compound	space group	case	functional	calculated minimum of Ec(k) − Ev(k) over the k-points evaluated [eV]
PtSeS	P-3m1	random alloy	hybrid DFT (HSE06)	1.31